Simulation summary

tetragonal Gd₂CoAl₄Ge₂ (space group No. 139), (100) slab, 4.1 Å thin film
functional: hybrid DFT (HSE06)
work function Φ: 3.5 eV